First-principles data

When AsB₃P₂ (I4̄m2) is calculated with GFN1-xTB (tight binding), the effective mass of electrons is 0.43 m_0. When a neutral La vacancy (next to 2 Au, 8 Pt and 8 Si) in La2Pt3AuSi4 (C2) (30-atom cell) is calculated with DFT-PBEsol, the average DOS within approximately ±0.4 eV of the Fermi level is 0.417 states/eV per atom. When CdMgSSe(112̄0) surface (P3m1) (8.4 Å thick film) is calculated with DFT (LDA), the ionization potential (IP) is 6.3 eV. When 2H-aluminum monophosphide(101̄0) surface (13.5 Å thick film) is calculated with DFT-PBE, the ionization potential (IP) is 5.7 eV. We ran DFT-PBE on phenacite-type trigermanium tetranitride and found that its static ε_r is 10. In experiments on Ge3N4 (amorphous), the static permittivity is 8 (film, vapor deposited, average over growth temperatures). We ran DFT (LDA) on CrSi₄W (Cmmm) and found that its average DOS within approximately ±0.2 eV of the Fermi level is 0.114 states/eV per atom, its isotropic shear modulus μ (Hill approximation) is 186.9 GPa, its VRH-averaged elastic modulus E is 438.6 GPa, its Poisson's ratio (Voigt–Reuss–Hill average) is 0.173, its polycrystalline longitudinal elastic wave velocity v_l is 7.821 km s⁻¹ and its transverse sound velocity v_t of the polycrystalline aggregate is 4.917 km s⁻¹. When N₂OSiTi(010) surface (Cc) (8.7 Å thick film) is calculated with HSEsol, the ionization potential (IP) is 6.0 eV. When a neutral Si vacancy (next to 4 Ge, 1 Si and 5 W) in WGeSi (Pm) (24-atom cell) is calculated with DFT-PBE, the average DOS within approximately ±0.4 eV of the Fermi level is 0.371 states/eV per atom. When Li2TaNbO6 (R-3) is calculated with DFT-PBEsol, the effective mass of electrons is 0.61 m_0. When a neutral Cl-site vacancy (VCl) (site 2 of 3) in Cl₇Mn₂Rb₃ (I4/mmm) (calculated in a cell of 24 atoms) is calculated with DFT-PBE, the avg. 1NN radial relaxation around the defect (+ outward, − inward) is 0.335 Å and the largest displacement of a host atom is 0.335 Å. When a neutral O vacancy in rutile-type ZrO2 (P42/mnm) (24-atom cell, O-rich) is calculated with r2SCAN+rVV10 (remark: doubtful: it includes the strain energy of another functional's geometry), the defect formation enthalpy ΔH_f is 7.3 eV. When a thin (110)-oriented layer of strontium monosulfide (SrS) (~8 Å thick, outermost Sr replaced by Ba) is calculated with DFT-PBEsol, the EA is 1.5 eV. We ran DFT-PBEsol on SeTe(110) surface (P4/mmm) (11.5 Å thick film) and found that its average nearest-neighbor distance is 2.843 Å, its slab thickness between the outermost nuclei is 8.812 Å and its minimum interatomic distance is 2.806 Å. When substitutional Si on the Bi site (SiBi) in BiInIr (F4̄3m) (1 of 8 replaced) is calculated with vdW-DF-C09 (remark: doubtful: it includes the strain energy of another functional's geometry), the ΔE_sub is -0.5 eV. When the (100) surface of Ti3CN2 (P21/m) (15.7 Å film) is calculated with DFT (LDA), the computed energy band gap is 0.0 eV. We ran DFT-PBE on the (11-20) surface of In2AlAsSb2 (P3m1) (6.6 Å film) and found that its ionization potential (IP) is 4.7 eV.